Computed values

| compound | symmetry | functional | formation energy [eV/atom] |
|---|---|---|---|
| Rh$_{3}$P$_{3}$I$_{5}$Cl | P31m, No. 157 | PET-MAD-S 1.6+D3(BJ) (machine-learned potential) | -0.6 |